We ran r2SCAN on r2SCAN+rVV10 geometries on a Si atom (in Cl3Si; bonded to 3 Cl, and to Pt of the surface) of reacted Si2Cl6 (split into Cl3Si (on Pt), Cl2Si (on Pt) and Cl (on Pt)) on adsorbate-free Pt (111) facet (areal coverage of 0.94 per square nanometer) (remark: other products may be lower) and found that its Q<sub>Bader</sub> of Si (ground state) is 2.66 e, its Bader atomic charge q(Si) in the core-hole final state, hole charge counted is 1.72 e and its adsorbate Bader electron gain in the core-hole state (overstates charge transfer) is 1.26.

When a Si atom (bonded to 3 H and Si, and to O of the surface) of intact adsorbed Si2H6 on bare (-111) surface of monoclinic ZrO<sub>2</sub> (areal coverage of 0.75 per square nanometer) is calculated with r2SCAN on r2SCAN+rVV10 geometries (remark: at best metastable, as a reacted form is lower), the Q<sub>Bader</sub> of Si (ground state) is 2.49 e, the Bader atomic charge q(Si) in the core-hole final state, hole charge counted is 1.38 e and the adsorbate Bader electron gain in the core-hole state (overstates charge transfer) is 0.38.

We ran r2SCAN on r2SCAN+rVV10 geometries on a surface Si atom (bonded to Cl and 2 Ge, and to N of the adsorbate; 1.9 Å below the adsorbate-free surface's top heavy atom) beside reacted NF3 (split into FN (on Ge and Si), F (on Si) and F (on Ge)) on (2×1)-reconstructed Si<sub>0.5</sub>Ge<sub>0.5</sub>(100) with each dimer atom capped by a single Cl (areal coverage of 0.82 per square nanometer) (remark: one random arrangement of the alloy; other products may be lower) and found that its Q<sub>Bader</sub> of Si (ground state) is 1.75 e and its Bader atomic charge q(Si) in the core-hole final state, hole charge counted is 1.05 e.

We ran r2SCAN on r2SCAN+rVV10 geometries on a surface Si atom (bonded to 4 Co and 3 Si, and to Hf of the adsorbate; 1.5 Å below the adsorbate-free surface's top heavy atom) beside reacted HfI4 (split into HfI3 (on Co and Si) and I (on Co and Si)) on bare CoSi2(111), ending in a Si-Co-Si trilayer (coverage 0.91 per nm²) (remark: other products may be lower) and found that its Q<sub>Bader</sub> of Si (ground state) is 0.58 e and its Bader atomic charge q(Si) in the core-hole final state, hole charge counted is -0.47 e.